Formula; Symmetry; Case; expt.; Functional; Total magnetic moment per atom [Bohr magnetons per atom]
hexagonal close-packed Ni; -; -; Ni (fcc, Fm-3m): saturation moment per atom 0.61 μB (0 K); PBEsol; 0.58
LiAgNi2O4; P2/m; -; -; PBE; 0.18
Mn2CoNi; Pmmm; P = 4 GPa; -; rVV10; 0.05
L12 Fe3Ni; -; -; -; PW91; 1.47